Simulation summary

InGaZnO4 quenched into the amorphous state at 3 K ps⁻¹, O atom (bonded to 1 In, 1 Ga and 1 Zn at 1.82 to 2.13 Å), quenched structure 3, no defects by HSE06 on r2SCAN geometries (remark: such values missed their lab check; a learned potential made the glass) -> ¹⁷O quadrupole coupling C_Q (eQV_zz/h) 4.73 MHz